When Ba4Nb4O11 [P4/mmm] is calculated with r²SCAN, the Ba 5p orbital occupancy per atom is 5.9, the E_F-referenced center of mass of the occupied Ba 5p partial DOS is -13.87 eV, the Nb 4d orbital occupancy per atom is 3.1, the E_F-referenced center of mass of the occupied Nb 4d partial DOS is -4.54 eV, the O 2p orbital occupancy per atom is 5.0 and the E_F-referenced center of mass of the occupied O 2p partial DOS is -5.70 eV.

When TmKSe2 [R-3m] is calculated with r2SCAN+rVV10, the K 3p orbital occupancy per atom is 6.0, the centre of gravity of the occupied K 3p states with respect to the top of the valence band is -13.26 eV, the Tm 5d orbital occupancy per atom is 1.8, the Se 4p orbital occupancy per atom is 4.9 and the centre of gravity of the occupied Se 4p states with respect to the top of the valence band is -1.69 eV.

When Sc4Pd3 [R-3m] is calculated with r²SCAN, the Sc 3d orbital occupancy per atom is 1.7, the E_F-referenced center of mass of the occupied Sc 3d partial DOS is -2.11 eV, the Pd 4d orbital occupancy per atom is 9.3 and the E_F-referenced center of mass of the occupied Pd 4d partial DOS is -3.91 eV.

When BaCaYSbO6 [F-43m] is calculated with r²SCAN, the Sb 5p orbital occupancy per atom is 1.1, the centre of gravity of the occupied Sb 5p states with respect to the top of the valence band is -4.12 eV, the O 2p orbital occupancy per atom is 5.1 and the centre of gravity of the occupied O 2p states with respect to the top of the valence band is -1.80 eV.

We ran r2SCAN+rVV10 on NiNb2Te5 [Cmcm] and found that its Ni 3d orbital occupancy per atom is 8.9, its E_F-referenced center of mass of the occupied Ni 3d partial DOS is -2.06 eV, its Nb 4d orbital occupancy per atom is 4.3, its E_F-referenced center of mass of the occupied Nb 4d partial DOS is -2.64 eV, its Te 5s orbital occupancy per atom is 1.8 and its E_F-referenced center of mass of the occupied Te 5s partial DOS is -11.40 eV.

We ran r²SCAN on Zn2Ga4Al [R-3m] and found that its Al 3p orbital occupancy per atom is 1.9 and its E_F-referenced center of mass of the occupied Al 3p partial DOS is -4.91 eV.

When C24H46Cl2P2Pd [P-1] is calculated with r2SCAN+rVV10, the Cl 3p orbital occupancy per atom is 5.5 and the centre of gravity of the occupied Cl 3p states with respect to the top of the valence band is -1.75 eV.

We ran r²SCAN on Pt4Pd3Mg2 [C2/m] and found that its Pd 4d orbital occupancy per atom is 9.4, its E_F-referenced center of mass of the occupied Pd 4d partial DOS is -2.74 eV, its Pt 5d orbital occupancy per atom is 9.1 and its E_F-referenced center of mass of the occupied Pt 5d partial DOS is -2.98 eV.